DFT results

Within DFT (r2SCAN), GaSn (Cmcm, #63) is found to have a R(450 nm) of 86 %, a R(550 nm) of 86 %, a R(633 nm) of 83 % and a R(650 nm) of 84 %.

Li₃V₂O₂(PO₄)₂ (P1̄, #2) was studied in r2SCAN+U, where its Vzz at the P nucleus equals -0.77 ×10²¹ V/m² and its ηQ(P) equals 0.77.